DFT results

O-adsorbed Ir(111) (θ = 3.9 O/nm², initially adsorbate-free surface), in-plane supercell area: 0.76 nm2 by r2SCAN+rVV10 (remark: from a provisional projection) → initial-state average ICOHP of the back bonds to Ir left unbroken, for surface Ir that gains 1 added O neighbors -1.53 eV, mean ICOHP per intact Ir–Ir back bond in the modified surface, surface Ir carrying 1 added O -1.38 eV